| Crystal | Case | Method | Remark | Adsorption energy, defined as E(adsorbate/surface) − E(surface) − E(free adsorbate) [eV] |
|---|---|---|---|---|
| SiMe3Cl adsorbed on a free monolayer of WS2 | coverage 0.72 per nm², intact | ωB97M-V//r2SCAN+rVV10 | not checked against measurements | -0.46 |